Calculated properties

Task: estimate the r2SCAN+rVV10 with the gap of HSE06, with independent particles result for orthorhombic Cu₂MgSiSe₄ [No. 31].
Answer: highest principal long-wave refractive index 2.59 and energy of the single oscillator that stands for its dispersion 5.4 eV

Q: What does r2SCAN with the gap of HSE06, with independent particles give for triclinic Ti₄SnO₁₀ [No. 2]?
A: The highest principal long-wave refractive index is 2.43 and the energy of the single oscillator that stands for its dispersion is 7.0 eV.

Q: What does r2SCAN with the gap of HSE06, with independent particles give for Ag2Ta4O11 [R-3c]?
A: The highest principal long-wave refractive index is 2.26 and the energy of the single oscillator that stands for its dispersion is 7.7 eV.

Q: What does r2SCAN with the gap of HSE06, with independent particles give for tetragonal AlTa₂O₆ [No. 136]?
A: The highest principal long-wave refractive index is 2.80 and the energy of the single oscillator that stands for its dispersion is 3.2 eV.